DFT results

compound, space group, theory, ω_p [eV], Fermi-surface rms of the electron group velocity [×10⁶ m/s], D(E_F) including both spins [per eV per atom], λ_e-ph, electron-phonon coupling parameter for transport, phonon energy at which the cumulative transport electron-phonon coupling reaches half its total [meV]
Ta2Nb3Mo2, No. 166, PBEsol with spin–orbit coupling, 6.4, 0.51, 1.00, 0.59, 0.55, 20
Ti2ZnC, P63/mmc, r2SCAN, 4.2, 0.44, 0.49, 0.43, 0.54, 10